Compound  Space group  Theory  Calculated VBM–CBM gap [eV]
GeVTe3  R-3  r²SCAN+rVV10  0.00
Ge3S2Cl2  C2/m  DFT-HSE06  1.44